{"formula": "copper indium aluminum oxide Cu2InAlO4", "sg": "P-3m1", "case": "+2% biaxial strain in the (10-10) plane", "xc": "DFT-PBEsol", "remark": "without LO-TO splitting", "highest Γ-point phonon frequency [cm-1]": 704}